1. clean GaN(10-10), strained by −3.0% in its plane, neutral Si atom on Ga's site, 1.24 nm² cell: r2SCAN+rVV10 (remark: includes a rearrangement of the surface; the reference has a trapped carrier, so it depends on that one's depth) Bader charge of the Si atom (in the sixth atomic layer) 3.16 e
2. a-SiO₂ with 4.1 F/nm², top Si atom (originally bonded to 3 O and 1 F) carrying 1 CH3 (the surface has 1 F fewer), simulation cell with a 1.45 nm² cross-section parallel to the surface: r2SCAN+rVV10 (remark: one patch of a glass that a learned potential made) Bader charge of the Si atom 3.26 e, total Bader charge of the ligands -0.70 e, outward displacement of the Si atom 0.05 Å, length of the Si atom's shortest bond to the surface 1.63 Å, number of the Si atom's remaining bonds to the surface 3